Simulation summary

| Crystal | Symmetry | Theory | Average distance from Nb to its 7 nearest neighbors [angstrom] |
|---|---|---|---|
| TaNb3N4O4 | P1 | r2SCAN | 2.097 |